Calculated properties

Crystal & Case & Theory & Shortest bond from adsorbate S to surface Ir [Å] \\
\hline
BuSH adsorbed on Ir(111), with a quarter layer of O in fcc hollows (2×2) & adsorbed without dissociation, 0.98/nm² & vdW-DF2 & 2.46 \\